First-principles data

According to rSCAN, BaGe$_{2}$PdRu [I$\bar{4}$m2] has a reflectance at 589 nm of 45.67 %, a refractive index at 589 nm of 2.808, an extinction coefficient at 589 nm of 2.485, a refractive index at 193 nm of 1.635 and an extinction coefficient at 193 nm of 1.572.
At the DD-PBE0 level, GeLi$_{2}$Lu$_{2}$Pd$_{2}$Si [P3m1] (3/3 superlattice) shows a calculated band gap of 0.54 eV.
According to GAM, Nb4Te4SeS [Cm] (1 + 1 superlattice) has a density of states within about 0.4 eV of the Fermi level of 0.404 states/eV per atom.
At the PET-MAD-S 1.6 (machine-learned potential) level, AgAu$_{3}$Cu$_{3}$In [P$\bar{6}$m2] (1/1 superlattice) shows a formation energy of 0.03 eV/atom.
At the r2SCAN level, Ir2GaGe [Pmc21] (1 + 1 superlattice) shows a formation energy of -0.36 eV/atom.
According to PBEsol, K$_{2}$Na$_{2}$PoTe [P4/nmm] (2/2 superlattice) has a formation energy of -0.91 eV/atom.
At the rev-vdW-DF2 level, a nanosheet of CaClSTl (bilayer, 0° twist, Tl atop Ca) (remark: doubtful) shows an ionization potential of 7.09 eV.
At the PBEsol level, NbMo3 [P4/mmm] shows a density of states within about 0.4 eV of the Fermi level of 0.545 states/eV per atom.